Computed values

We ran DFT-r2SCAN on La₂Ni₁₇(112̄3) in R3̄m and found that its E_surf is 1.9 J/m^2. We ran r2SCAN+rVV10 on ScCr3As3 in R3m and found that its maximum local magnetic moment is 3.23 μB, its μ_0M_s is 0.29 T, its magnitude of the spin polarization at the Fermi level is 11 % and its E(lowest non-FM order) − E(FM) is -164 meV per magnetic atom. When the (211) surface of Co2VSi in Fm-3m is calculated with DFT-r2SCAN, the WF is 4.3 eV. When AlCo₆Ge in P4/mmm is calculated with DFT-r2SCAN, the average volume per atom is 11 Å³ per atom. When O₈OsRe₃ in Immm is calculated with DFT-r2SCAN, the density is 11.26 g cm⁻³, the E_hull (compound itself excluded from the hull) is 185 meV atom⁻¹, the cohesive energy is 5.86 eV/atom and the DOS at EF is 0.42 per eV per atom. We ran DFT-r2SCAN on CuGa₂N₄V in P222₁ and found that its net magnetization is 0.0 Bohr magnetons per atom. When Cd₂FeMgO₈Sn₂ in C2/m is calculated with r2SCAN+U, the density is 6.19 g cm⁻³ and the E_hull (compound itself excluded from the hull) is 6 meV atom⁻¹. When HfInTe₅Y in P3m1 is calculated with r2SCAN+rVV10, the E_form is -1.0 eV/atom. When BiV₂ in I4/mmm is calculated with r2SCAN+rVV10, the average volume per atom is 19 Å³ per atom. When Co₃Fe₅Ni₂ in P4/mmm is calculated with PBEsol+DMFT at 600 K with a fixed double counting, paramagnetic, the energy gap from paramagnetic DMFT is 0.0 eV, the highest DMFT-calculated instantaneous local moment along the quantization axis is 2.69 μB and the largest long-lived local moment along one axis in paramagnetic DMFT is 2.45 μB. We ran r2SCAN+U+rVV10 on KFe(HAsO4)(H2AsO4)2·H2O in Pc and found that its net magnetization is 0.0 Bohr magnetons per atom. We ran r2SCAN+rVV10 on Ga₂MnP₄Zn₂ in Cm and found that its E_form is -0.4 eV/atom. We ran DFT-r2SCAN on Al₁₀Ga₂O₁₇ in R3m and found that its net magnetization is 0.0 Bohr magnetons per atom. When Ti3Mn5Al in C2/m is calculated with DFT-r2SCAN, the shear modulus is 88 GPa and the Young's modulus is 180 GPa. We ran DFT-r2SCAN on Si3B10C in Cm and found that its density is 2.51 g cm⁻³ and its cohesive energy is 5.96 eV/atom. We ran DFT-r2SCAN on Ba2O(O2) in C2/m and found that its average volume per atom is 19 Å³ per atom.